Computed values

When the reaction O-Ni(acac)* + HCOOH → O-Ni(O2CH)* + Hacac (co-reactant's ligand exchange; following O-H* + Ni(acac)2 → O-Ni(acac)* + Hacac; the grafted Ni is bonded to one O and one OH of the surface) on low-cristobalite SiO<sub>2</sub>(101) with 4.9 single silanol groups per square nanometre (lateral cell area of 1.63 nm²) is calculated with RPBE//r²SCAN+rVV10 (remark: r2SCAN+rVV10 missed its lab check on barriers), the activation barrier (from the adsorbed state) is 1.18 eV, the transition-state energy (relative to the separated reactants) is 0.71 eV, the reverse barrier (from the adsorbed products) is 0.09 eV and the overall barrier (largest rise from any state to a later one, desorption included) is 1.18 eV.

When the etch step Cl2(g) → Cl (on a further Ge) + Cl (on the site's own Ge and its neighbour Ge), with the surface's Ge-Ge and Ge-Ge parted (the first reaction of Cl2 near the Ge-Ge back bond of (*Ge)(*GeH)2GeCl) on Ge(110):H with one H per top Ge (A = 1.36 nm² per surface cell) is calculated with rev-vdW-DF2//r²SCAN+rVV10 (remark: r2SCAN+rVV10 missed its lab check on barriers; another bond may react more easily), the activation barrier (from the adsorbed state) is 0.43 eV, the transition-state energy (relative to the separated reactants) is 0.15 eV, the reverse barrier is 0.97 eV and the overall barrier (largest rise from any state to a later one) is 0.43 eV.